DFT results

Calculations on tetragonal K4SeS (P4/mmm, No. 123) with PBEsol+D3(BJ) (remark: doubtful: it includes the strain energy of another functional's geometry) yield an energy relative to the composition-weighted average of K2S and K2Se in their Fm-3m forms of 3.546 meV per atom.